Calculated properties

compound  case  method  remark  closest-contact distance between adsorbate H and surface H atoms not bonded to each other [Å]  largest Δr(O–H) upon adsorption [Å]  largest Δd(O-O) on adsorption [Å]
H₂O₂ on Si(111) terminated by one H atom per surface Si atom  adsorbed as the whole molecule, 0.87 per square nanometre  r²SCAN+rVV10  at best metastable, as a reacted form is lower in r2SCAN+rVV10  1.88  0.006  -0.002